{"compound": "a-SiO2 slab with 4.1 surface OH per nm²", "system": "Mo(CO)6 adsorbed on a full inhibitor layer of (dimethylamino)trimethylsilane (bound by SiMe3(NMe2) + H* → SiC3H9* + C2H7N; 2.8 per nm²), 1.45 nm² cell", "method": "transition-state theory on r2SCAN+rVV10", "remark": "not checked against measurements; one patch of a glass that a learned potential made; the slab has a lower form; with estimated vibrations", "Arrhenius activation energy of molecular desorption (250 °C) [eV]": 0.43, "log10 of the prefactor of molecular desorption in s⁻¹ (250 °C)": 16.4, "log10 of the rate constant of molecular desorption in s⁻¹ (150 °C)": 11.2, "log10 of the rate constant of molecular desorption in s⁻¹ (250 °C)": 12.3, "log10 of the rate constant of molecular desorption in s⁻¹ (350 °C)": 12.9}
{"compound": "a-Al2O3 slab with 7.2 surface OH per nm²", "system": "2,2,6,6-tetramethyl-3,5-heptanedione (enol) adsorbed, 2.22 nm² cell", "method": "transition-state theory on rev-vdW-DF2//r2SCAN+rVV10", "remark": "not checked against measurements; one patch of a glass that a learned potential made; the slab has a lower form", "Arrhenius activation energy of molecular desorption (250 °C) [eV]": 1.14, "log10 of the rate constant of molecular desorption in s⁻¹ (150 °C)": 5.2, "log10 of the rate constant of molecular desorption in s⁻¹ (250 °C)": 7.8, "log10 of the rate constant of molecular desorption in s⁻¹ (350 °C)": 9.6, "log10 of the rate constant of molecular desorption in s⁻¹ (450 °C)": 10.8}
{"compound": "clean Cu(100) surface", "system": "aniline adsorbed, 1.01 nm² cell", "method": "transition-state theory on optB88-vdW//r2SCAN+rVV10", "remark": "not checked against measurements", "Arrhenius activation energy of molecular desorption (250 °C) [eV]": 0.85, "log10 of the rate constant of molecular desorption in s⁻¹ (150 °C)": 7.5, "log10 of the rate constant of molecular desorption in s⁻¹ (250 °C)": 9.5, "log10 of the rate constant of molecular desorption in s⁻¹ (350 °C)": 10.8, "log10 of the rate constant of molecular desorption in s⁻¹ (450 °C)": 11.7}
{"compound": "bare W(110)", "system": "trichloro(cyclopentadienyl)hafnium adsorbed on a full inhibitor layer of aniline (bound by aniline → C6H6N* + ½ H2; 2.0 per nm²), 1.48 nm² cell", "method": "transition-state theory on optB88-vdW//r2SCAN+rVV10", "remark": "not checked against measurements; the adsorbed precursor has a lower state, perhaps behind a barrier; with estimated vibrations", "Arrhenius activation energy of molecular desorption (250 °C) [eV]": 0.75, "log10 of the rate constant of molecular desorption in s⁻¹ (150 °C)": 9.7, "log10 of the rate constant of molecular desorption in s⁻¹ (250 °C)": 11.5, "log10 of the rate constant of molecular desorption in s⁻¹ (350 °C)": 12.6}
{"compound": "a-TiO2 slab with 4.1 surface OH per nm²", "system": "MoCl5 adsorbed on a full inhibitor layer of bis(dimethylamino)dimethylsilane (bound by SiMe2(NMe2)2 + H* → SiC4H12N* + C2H7N; 2.0 per nm²), 1.46 nm² cell", "method": "transition-state theory on HSE06-D3(BJ)//r2SCAN+rVV10", "remark": "not checked against measurements; its electronic state is in doubt; one patch of a glass that a learned potential made; the adsorbed precursor is ionized, so this holds only at about one per cell; with estimated vibrations", "Arrhenius activation energy of molecular desorption (400 °C) [eV]": 0.73, "log10 of the rate constant of molecular desorption in s⁻¹ (250 °C)": 9.5, "log10 of the rate constant of molecular desorption in s⁻¹ (400 °C)": 11.1, "log10 of the rate constant of molecular desorption in s⁻¹ (550 °C)": 12.1}
{"compound": "clean Ru(0001) surface", "system": "tetrakis(ethylmethylamido)hafnium adsorbed on a full inhibitor layer of pyridine (bound by pyridine → pyridine*; 2.5 per nm²), less one molecule per cell,, 1.57 nm² cell", "method": "transition-state theory on rev-vdW-DF2//r2SCAN+rVV10", "remark": "not checked against measurements; with estimated vibrations", "Arrhenius activation energy of molecular desorption (250 °C) [eV]": 0.99, "log10 of the rate constant of molecular desorption in s⁻¹ (150 °C)": 8.6, "log10 of the rate constant of molecular desorption in s⁻¹ (250 °C)": 10.9, "log10 of the rate constant of molecular desorption in s⁻¹ (350 °C)": 12.4}
{"compound": "a-Ta2O5 slab with 4.7 surface OH per nm²", "system": "MoCl5 adsorbed on a full inhibitor layer of acetic acid (bound by AcOH + OH* → C2H3O2* + H2O; 3.9 per nm²), 1.27 nm² cell", "method": "transition-state theory on optB88-vdW//r2SCAN+rVV10", "remark": "not checked against measurements; one patch of a glass that a learned potential made; the slab has a lower form; with estimated vibrations", "Arrhenius activation energy of molecular desorption (400 °C) [eV]": 1.36, "log10 of the rate constant of molecular desorption in s⁻¹ (250 °C)": 3.8, "log10 of the rate constant of molecular desorption in s⁻¹ (400 °C)": 6.7, "log10 of the rate constant of molecular desorption in s⁻¹ (550 °C)": 8.6}
{"compound": "a-HfO2 slab with 6.7 surface OH per nm²", "system": "tetrakis(dimethylamido)hafnium adsorbed on a full inhibitor layer of benzenethiol (bound by PhSH + OH* → C6H5S* + H2O; 4.2 per nm²), 1.19 nm² cell", "method": "transition-state theory on r2SCAN+rVV10", "remark": "not checked against measurements; one patch of a glass that a learned potential made; with estimated vibrations", "Arrhenius activation energy of molecular desorption (250 °C) [eV]": 0.63, "log10 of the prefactor of molecular desorption in s⁻¹ (250 °C)": 19.1, "log10 of the rate constant of molecular desorption in s⁻¹ (150 °C)": 11.5, "log10 of the rate constant of molecular desorption in s⁻¹ (250 °C)": 13.0}
{"compound": "clean Mo(110) surface", "system": "butanethiol adsorbed, 1.12 nm² cell", "method": "transition-state theory on rev-vdW-DF2//r2SCAN+rVV10", "remark": "this method missed its lab check on desorption", "Arrhenius activation energy of molecular desorption (250 °C) [eV]": 1.78, "log10 of the rate constant of molecular desorption in s⁻¹ (150 °C)": -3.1, "log10 of the rate constant of molecular desorption in s⁻¹ (250 °C)": 1.0, "log10 of the rate constant of molecular desorption in s⁻¹ (350 °C)": 3.7, "log10 of the rate constant of molecular desorption in s⁻¹ (450 °C)": 5.7}
{"compound": "bare C54-phase TiSi2(001)", "system": "MoCl5 adsorbed on a full inhibitor layer of butylphosphonic acid (bound by BuPO3H2 → PC4H10O3* + H*; 3.8 per nm²), less one molecule per cell,, 1.57 nm² cell", "method": "transition-state theory on rev-vdW-DF2//r2SCAN+rVV10", "remark": "not checked against measurements; the adsorbed precursor is ionized, so this holds only at about one per cell; the slab has a lower form; with estimated vibrations", "Arrhenius activation energy of molecular desorption (400 °C) [eV]": 1.57, "log10 of the rate constant of molecular desorption in s⁻¹ (250 °C)": 1.7, "log10 of the rate constant of molecular desorption in s⁻¹ (400 °C)": 5.1, "log10 of the rate constant of molecular desorption in s⁻¹ (550 °C)": 7.2}
{"compound": "amorphous Si2N2O with surface coverages of 1.7 nm⁻² for NH2, 3.4 nm⁻² for OH and 3.4 nm⁻² for NH", "system": "tricarbonyl(trimethylenemethane)ruthenium adsorbed, 1.18 nm² cell", "method": "transition-state theory on optB88-vdW//r2SCAN+rVV10", "remark": "not checked against measurements; one patch of a glass that a learned potential made; the slab has a lower form", "Arrhenius activation energy of molecular desorption (250 °C) [eV]": 0.75, "log10 of the rate constant of molecular desorption in s⁻¹ (150 °C)": 8.2, "log10 of the rate constant of molecular desorption in s⁻¹ (250 °C)": 10.0, "log10 of the rate constant of molecular desorption in s⁻¹ (350 °C)": 11.1, "log10 of the rate constant of molecular desorption in s⁻¹ (450 °C)": 11.9}
{"compound": "bare Pt(111)", "system": "tricarbonyl(1,3-cyclohexadiene)ruthenium adsorbed, 1.07 nm² cell", "method": "transition-state theory on r2SCAN+rVV10", "remark": "its electronic state is in doubt; the adsorbed molecule has a nearly broken bond", "Arrhenius activation energy of molecular desorption (250 °C) [eV]": 3.16, "log10 of the prefactor of molecular desorption in s⁻¹ (250 °C)": 20.1, "log10 of the rate constant of molecular desorption in s⁻¹ (150 °C)": -17.5, "log10 of the rate constant of molecular desorption in s⁻¹ (250 °C)": -10.3, "log10 of the rate constant of molecular desorption in s⁻¹ (350 °C)": -5.5, "log10 of the rate constant of molecular desorption in s⁻¹ (450 °C)": -2.0}
{"compound": "amorphous WO3 surface bearing 4.1 OH groups per square nanometer, a model of the native oxide on W metal", "system": "tetrakis(dimethylamido)hafnium adsorbed on a full inhibitor layer of bis(dimethylamino)dimethylsilane (bound by SiMe2(NMe2)2 + 2 H* → SiC4H13N* + C2H7N; 2.0 per nm²), less one molecule per cell,, 1.46 nm² cell", "method": "transition-state theory on HSE06-D3(BJ)//r2SCAN+rVV10", "remark": "not checked against measurements; one patch of a glass that a learned potential made; with estimated vibrations", "Arrhenius activation energy of molecular desorption (250 °C) [eV]": 0.85, "log10 of the rate constant of molecular desorption in s⁻¹ (150 °C)": 8.9, "log10 of the rate constant of molecular desorption in s⁻¹ (250 °C)": 10.9, "log10 of the rate constant of molecular desorption in s⁻¹ (350 °C)": 12.2}
{"compound": "a-Si3N4 with an areal density of 4.3 per nm² for NH2 and 4.3 per nm² for NH", "system": "tricarbonyl(2,3-dimethylbutadiene)ruthenium adsorbed on a full inhibitor layer of acetylacetone (enol) (bound by Hacac + NH2* → C5H7O2* + NH3; 3.4 per nm²), less one molecule per cell,, 1.16 nm² cell", "method": "transition-state theory on ωB97M-V//r2SCAN+rVV10", "remark": "not checked against measurements; one patch of a glass that a learned potential made; the slab has a lower form; with estimated vibrations", "Arrhenius activation energy of molecular desorption (250 °C) [eV]": 0.75, "log10 of the rate constant of molecular desorption in s⁻¹ (150 °C)": 9.5, "log10 of the rate constant of molecular desorption in s⁻¹ (250 °C)": 11.3, "log10 of the rate constant of molecular desorption in s⁻¹ (350 °C)": 12.4}
{"compound": "hydroxylated (-111) surface of monoclinic ZrO2, with 4.5 bridging OH groups per nm²", "system": "MoCl5 adsorbed on a full inhibitor layer of acetic acid (bound by AcOH + OH* → C2H3O2* + H2O; 4.5 per nm²), less one molecule per cell,, 1.33 nm² cell", "method": "transition-state theory on HSE06-D3(BJ)//r2SCAN+rVV10", "remark": "not checked against measurements; with estimated vibrations", "Arrhenius activation energy of molecular desorption (400 °C) [eV]": 1.08, "log10 of the rate constant of molecular desorption in s⁻¹ (250 °C)": 7.4, "log10 of the rate constant of molecular desorption in s⁻¹ (400 °C)": 9.7, "log10 of the rate constant of molecular desorption in s⁻¹ (550 °C)": 11.2}
{"compound": "TiN(111) capped by 1 ML O in the next-layer N positions, with one in three O bearing H", "system": "trimethoxy(propyl)silane adsorbed, 0.93 nm² cell", "method": "transition-state theory on optB88-vdW//r2SCAN+rVV10", "remark": "not checked against measurements; includes a surface proton's move", "Arrhenius activation energy of molecular desorption (250 °C) [eV]": 1.34, "log10 of the rate constant of molecular desorption in s⁻¹ (150 °C)": 3.4, "log10 of the rate constant of molecular desorption in s⁻¹ (250 °C)": 6.4, "log10 of the rate constant of molecular desorption in s⁻¹ (350 °C)": 8.5, "log10 of the rate constant of molecular desorption in s⁻¹ (450 °C)": 10.0}